compound	symmetry	system	functional	remark	result
CdP2 (cadmium diphosphide)	Pna21	+2% biaxial strain parallel to (100), zero out-of-plane strain	DFT (r2SCAN)	-	directionally averaged hole effective mass (harmonic mean) 0.588 m_e; strain energy per atom 7.061 meV per atom; mean in-plane stress σ∥ (positive = tensile) 2.524 GPa
K2O (potassium monoxide)	P42/mnm	-	MN15-L	doubtful	directionally averaged hole effective mass (harmonic mean) 4.307 m_e
P4S9	P21/c	+1% uniaxial strain along [100]	r2SCAN+D4	doubtful	directionally averaged hole effective mass (harmonic mean) 3.536 m_e
NbOBrI2	C2/m	+0.5% biaxial strain in the (010) plane	r2SCAN+D3(BJ)	-	directionally averaged hole effective mass (harmonic mean) 1.090 m_e; strain energy per atom 0.060 meV per atom; mean in-plane stress σ∥ (positive = tensile) 0.165 GPa
C10H9IN2O	P-1	-	MS-B86bl	doubtful	directionally averaged hole effective mass (harmonic mean) 4.415 m_e
Li4Sr4Bi3Sb	I4mm	+0.75% uniaxial strain along [100]	DFT-PBEsol	-	directionally averaged hole effective mass (harmonic mean) 0.183 m_e; strain energy per atom 0.291 meV per atom; uniaxial stress (tension positive) 0.439 GPa
BiOF	R-3m	-	r2SCAN+D3(BJ)	doubtful	directionally averaged hole effective mass (harmonic mean) 1.657 m_e
BaPtTeS6	P312	-	DFT (r2SCAN)	-	directionally averaged hole effective mass (harmonic mean) 1.577 m_e; polycrystalline shear modulus in the Voigt-Reuss-Hill approximation 18.15 GPa; isotropic Young's modulus in the Voigt–Reuss–Hill (VRH) scheme 48.41 GPa; elastic stiffness coefficient c11 91.38 GPa; elastic stiffness coefficient c12 47.58 GPa